First-principles data

LaYPbBi (space group Cmcm) | r²SCAN | bulk modulus: 54 GPa
CsHf₆O₂N₇ (space group C2/m) | r²SCAN+rVV10 | bulk modulus: 79 GPa